First-principles data

Compound & Space group & Functional & Wavelength at the reflectance minimum [nm] & Reflectance R(λ_dip) [%] \\
\hline
Y₂SbS & R3̄m, No. 166 & r²SCAN+rVV10 & 570 & 27 \\
ScHfGa6 & P4/mmm & r2SCAN & 690 & 59 \\
Ti₄AlC₂Se & P6̄m2, No. 187 & r2SCAN & 410 & 40 \\
magnesium ruthenium germanide (MgRuGe) & I4mm, No. 107 & r2SCAN & 600 & 46 \\
Ca2Au4InAl3 & P-4m2 & r2SCAN & 600 & 66 \\
Sc3NiAg & Fmmm & r2SCAN & 520 & 42 \\
SrNiGe₂Si & I4mm, No. 107 & r2SCAN & 600 & 48 \\
scandium palladium arsenide (ScPdAs) & P6̄2m, No. 189 & r2SCAN & 410 & 41 \\